Simulation summary

reaction Sc(Me-amd)Cp2* → ScCp2* + Me-amd* on Sc/Si-terminated ScSi(010) (axes c < a < b), Me-amd: N,N'-dimethylacetamidinate
functional: RPBE//rev-vdW-DF2
remark: this method puts whole depositions too far uphill; an adsorbate's ring lies on the surface, and has nearly left its metal
energy of reaction with all species adsorbed separately: -0.82 eV

reaction Ni(CH3NC(CH3)NCH2)(Me-amd)* → Ni(Me-amd)* + CH3NC(CH3)NCH2* on Ni(111), Me-amd: N,N'-dimethylacetamidinate
functional: optB88-vdW//rev-vdW-DF2
remark: this method puts whole depositions too far uphill
energy of reaction with all species adsorbed separately: 0.18 eV

Si0.5Ge0.5(100)-(2×1), with one H on each dimer atom, etch step (*Si)2GeH2 → the surface without it + GeH2(g) (GeH2 leaving; once the site has reacted with 1 H2), at the Ge that starts bonded to H at 1.53, H at 1.54, Si at 2.39 and Si at 2.40 Å, whose 2.40 Å bond breaks, whose 2.39 Å bond breaks, 1.22 nm² cell
functional: HSE06-D3(BJ)//r2SCAN+rVV10
remark: r2SCAN+rVV10 missed its lab check on desorption; one random arrangement of the alloy
reaction energy to separated products: 4.53 eV

the reaction cyclo[CH(O)CHCHCHCHCH]* → C6H6* + O* on Ir(100)
functional: RPBE//rev-vdW-DF2
remark: not checked against measurements
energy of reaction with all species adsorbed separately: -1.25 eV

β-Si3N4(10-10) with 4.5 NH2 and 4.5 NH per nm², etch step (*N)3Si(NH2) + HF(g) + H2O(g) → (*N)3SiF + H2O(g) + NH3(g) (HF replacing NH2, with H2O as the proton's relay), 1.32 nm² cell
functional: HSE06-D3(BJ)//r2SCAN+rVV10
remark: not checked against measurements
ΣE(isolated products) − ΣE(isolated reactants): -0.85 eV
energy of the separated products relative to the separated reactants for the best site found: -1.01 eV
reaction energy from separated reactants to adsorbed products: -1.90 eV

a-SiO2 (4.1 OH/nm²), reaction O-H* + O-In(OH)2* → (O)2In(OH)* + H2O (condensation; following O-H* + InMe3 → O-InMe2* + CH4 and then O-InMe2* + H2O → O-InMe(OH)* + CH4 and then O-InMe(OH)* + H2O → O-In(OH)2* + CH4; the grafted In is bonded to one O and one OH of the surface), periodic cell with a 1.45 nm² cross section
functional: HSE06-D3(BJ)//r2SCAN+rVV10
remark: not checked against measurements; one patch of a glass that a learned potential made
reaction energy to the separated products: 0.98 eV
ΔE (reaction, separated products, best site found): 0.89 eV
reaction energy to the bound products, pre-desorption: 0.07 eV
energy required to desorb the gaseous product: 0.91 eV

vitreous LaAlO3, reaction Al-O + H2S → Al-SH + H-O of one molecule with one Al-O bond, attack at Al with 4 O nearest neighbors, breaking a typical 1.76 Å bond to O, which has 2 Al and 1 La neighbors and bond angles of 120° and 134° with that bond
functional: PBE0-D3(BJ) on r2SCAN+rVV10 geometries
remark: the same calculation in r2SCAN+rVV10 missed its lab check on reaction energies; a learned potential made the glass; other bonds change too; the search is unsure in glasses with a metal; the molecule falls apart with no barrier; the attacked bond doesn't fully break
E(product) − E(empty glass) − E(free molecule): 1.79 eV

reaction H2* → 2 H* on Ru/Si-terminated CsCl-type RuSi(110) precovered with 14.4 H per nm², simulation cell of 0.97 nm² in the surface plane
functional: RPBE//rev-vdW-DF2
remark: not checked against measurements
energy of reaction with all species adsorbed separately: 0.09 eV

COOH* → CO2* + H* on Al/Cu-terminated θ-CuAl2(101)
functional: rev-vdW-DF2
remark: not checked against measurements
energy of reaction with all species adsorbed separately: -0.31 eV

bare (0001) surface of α-Al2O3, reaction AlMe2* → AlMe* + Me* (further dissociation; following AlMe3 → AlMe2* + Me*; the grafted Al is bonded to three O of the surface), 1.37 nm² slab cell
functional: HSE06-D3(BJ)//r2SCAN+rVV10
remark: not checked against measurements; other bonds change too
energy of reaction: -0.43 eV

(010)-oriented β-Ga2O3 with a hydroxylated surface, 5.8 terminal and 5.8 bridge-bonded OH per nm², reaction O-GaEt2* + O3 → O-GaEt(OOOEt)* (oxidant's insertion; following O-H* + GaEt3 → O-GaEt2* + C2H6; the grafted Ga is bonded to one O and one OH of the surface), 1.37 nm² slab cell
functional: ωB97M-V//r2SCAN+rVV10
remark: not checked against measurements
E_rxn (product vs. separated reactants): -4.04 eV

RuCl* + H* → Ru* + HCl* on RuAl(110) (mixed Al/Ru termination)
functional: rev-vdW-DF2
remark: this method puts whole depositions too far uphill
energy of reaction with all species adsorbed separately: 1.92 eV

elementary step CH3OH* → CH2OH* + H* on CH2CHCH2-covered Rh(211) with 2.8 preadsorbed CH2CHCH2 per nm², simulation cell of 1.07 nm² in the surface plane
functional: optB88-vdW//rev-vdW-DF2
remark: not checked against measurements
energy of reaction with all species adsorbed separately: 0.07 eV

the reaction Hf(CH3)2(Cp)* → Hf(CH3)2* + (Cp)* on Si-terminated HfSi(210) (axes b < c < a)
functional: rev-vdW-DF2
remark: this method puts whole depositions too far uphill
energy of reaction with all species adsorbed separately: 0.79 eV

Ni(tmeda)Cl2* + Al(C2H5)2* -> Ni(tmeda)Cl* + Al(C2H5)2Cl* on the Al-terminated (100) surface of NiAl, tmeda: tetramethylethylenediamine
functional: RPBE//rev-vdW-DF2
remark: this method puts whole depositions too far uphill
energy of reaction with all species adsorbed separately: -0.09 eV

reaction Al(C2H5)* + H* → Al* + C2H6* on Al-terminated D023-ZrAl3(110)
functional: rev-vdW-DF2
remark: this method puts whole depositions too far uphill
energy of reaction with all species adsorbed separately: -0.05 eV

dissociation of adsorbed AlH3(N(CH3)3) into adsorbed AlH2(N(CH3)3) and an adsorbed H atom on the Al-terminated (10-11) surface of Ni2Al3
functional: RPBE//rev-vdW-DF2
remark: this method puts whole depositions too far uphill
energy of reaction with all species adsorbed separately: 0.03 eV

reaction MoCpN* + H* → MoN* + CpH* on Mo/N-terminated β-Mo2N(001)
functional: r2SCAN+rVV10//rev-vdW-DF2
remark: this method puts whole depositions too far uphill
energy of reaction with all species adsorbed separately: 0.56 eV

reaction Hf(CH3O)(MeCp)2(CH3)(NH)* → Hf(CH3O)(MeCp)2(NH)* + CH3* on Hf/N-terminated HfN(100)
functional: optB88-vdW//rev-vdW-DF2
remark: this method puts whole depositions too far uphill
energy of reaction with all species adsorbed separately: -0.97 eV

amorphous CaMgSi2O6, reaction Mg-O + HF → Mg-F + H-O of one molecule with one Mg-O bond, at one 1.91 Å bond picked for a low product, with the attacked Mg bonded to 5 O, and the leaving O to 1 Si, 1 Mg and 1 Ca at angles of 98° and 123° to the bond
functional: r2SCAN+rVV10
remark: this method missed its lab check on reaction energies; a learned potential made the glass; other bonds change too; the search is unsure in glasses with a metal; the molecule falls apart with no barrier; the attacked bond doesn't fully break
E(product) − E(empty glass) − E(free molecule): -1.90 eV

CH3CCH* → CH3CC* + H* on Si/Ti-terminated Ti5Si3(0001)
functional: rev-vdW-DF2
remark: not checked against measurements; the program warned about an electronic state
energy of reaction with all species adsorbed separately: -0.51 eV

amorphous Si2N2O, reaction Si-O + H2S → Si-SH + H-O of one molecule with one Si-O bond, at one 1.63 Å bond picked for a low transition state, with the attacked Si bonded to 3 O and 1 N, and the leaving O to 2 Si at an angle of 122° to the bond
functional: rev-vdW-DF2 on r2SCAN+rVV10 geometries
remark: the same calculation in r2SCAN+rVV10 missed its lab check on reaction energies; a learned potential made the glass; the attacked bond doesn't fully break
E(product) − E(empty glass) − E(free molecule): 0.29 eV

the reaction CCHCHCHCC* → CHCHCHC* + C2* on Si-terminated TiSi(210) (axes b < c < a)
functional: optB88-vdW//rev-vdW-DF2
remark: not checked against measurements
energy of reaction with all species adsorbed separately: 0.14 eV

vitreous Al3O3N, reaction Al-O + HCl → Al-Cl + H-O of one molecule with one Al-O bond, single site selected for low ETS, d(Al–O) = 1.95 Å, attacked Al bonded to 4 O + 1 N, leaving O to 3 Al, ∠Al–O–Al = 109° and 138° from this bond
functional: r2SCAN on r2SCAN+rVV10 geometries
remark: the same calculation in r2SCAN+rVV10 missed its lab check on reaction energies; a learned potential made the glass; other bonds change too; the search is unsure in glasses with a metal; the molecule falls apart with no barrier
E(product) − E(empty glass) − E(free molecule): 1.03 eV

bare Cu2O(111), etch step HCl(g) → Cl (on 1 Cu) + H (on 1 O), with the surface's Cu-Cu formed, and Cu-Cu parted (HCl splitting its H-Cl bond, starting over Cu and O), 1.24 nm² cell
functional: rev-vdW-DF2//r2SCAN+rVV10
remark: not checked against measurements; the surface is metastable, as it has a lower form
energy of reaction (infinitely separated reactants to product): -1.62 eV

amorphous hydrogenated silicon with 10 at.% hydrogen content (simulated as H12Si108), reaction Si-H + HCl → Si-Cl + H2 of one molecule with one Si-H bond, one 1.49 Å Si–H bond picked for a low transition state, attacked Si bonded to H at 1.49 Å and Si at 2.40, 2.44 and 2.47 Å, leaving H bonded to 1 Si
functional: rev-vdW-DF2 on r2SCAN+rVV10 geometries
remark: the same calculation in r2SCAN+rVV10 missed its lab check on reaction energies; a learned potential made the glass; some cells of the glass have a lower form
reaction energy (relative to the gas-phase molecule and pristine glass, by-product in the gas phase, negative if exothermic): -0.70 eV

H-terminated Ge(111) (one H per surface Ge atom), etch step (*Ge)Ge(OH)3 + H2O(g) + NH3(g) → *GeH + Ge(OH)4(g) + NH3(g) (H2O breaking the last Ge-Ge back bond, with NH3 as the proton's relay; once the site has reacted with 2 H2O), periodic slab with a lateral area of 1.25 nm²
functional: r2SCAN+rVV10
remark: not checked against measurements; may include the relief of strain in an etched pit
ΣE(isolated products) − ΣE(isolated reactants): 0.01 eV
reaction energy from separated reactants to adsorbed products: -0.71 eV
ΔE_des for removal of both gas-phase products: 0.72 eV

amorphous As2Se3, reaction As-Se + HF → As-F + H-Se of one molecule with one As-Se bond, at one 2.4 Å bond picked as typical, with the attacked As bonded to 3 Se, and the leaving Se to 2 As at an angle of 106° to the bond
functional: r2SCAN+rVV10
remark: this method missed its lab check on reaction energies; a learned potential made the glass
E(product) − E(empty glass) − E(free molecule): 0.38 eV

vitreous Y2Si2O7, reaction Si-O + HF → Si-F + H-O of one molecule with one Si-O bond, one representative site, d(Si–O) = 1.67 Å, ∠Si–O–Si = 123°, attacked Si bound to 4 O, leaving O to 2 Si
functional: r2SCAN+rVV10
remark: this method missed its lab check on reaction energies; a learned potential made the glass; other bonds change too; the search is unsure in glasses with a metal
E(product) − E(empty glass) − E(free molecule): 0.16 eV

amorphous sp²-bonded BN, reaction B-N + HCl → B-Cl + H-N of one molecule with one B-N bond, at one 1.44 Å bond picked for a low transition state, with the attacked B bonded to 3 N, and the leaving N to 3 B at angles of 106° and 112° to the bond
functional: PBE0-D3(BJ) on r2SCAN+rVV10 geometries
remark: the same calculation in r2SCAN+rVV10 missed its lab check on reaction energies; the glass is a bond-switching model
E(product) − E(empty glass) − E(free molecule): -1.31 eV

fragmentation of surface-bound SiBr2CH3 into CH3 and SiBr2 adsorbates on ZrSi2(021) (Si as the terminating layer, unit cell edges c < a < b)
functional: optB88-vdW//rev-vdW-DF2
remark: not checked against measurements
energy of reaction with all species adsorbed separately: -0.19 eV

vitreous HfSiO4, reaction Hf-O + H2S → Hf-SH + H-O of one molecule with one Hf-O bond, for one 2.09 Å Hf–O bond chosen for its low-energy transition state, attacked Hf coordinated by 6 O, leaving O by 3 Hf, Hf–O–Hf angles 97° and 151° to that bond
functional: r2SCAN on r2SCAN+rVV10 geometries
remark: the same calculation in r2SCAN+rVV10 missed its lab check on reaction energies; a learned potential made the glass; other bonds change too; the search is unsure in glasses with a metal; the attacked bond doesn't fully break
E(product) − E(empty glass) − E(free molecule): 0.03 eV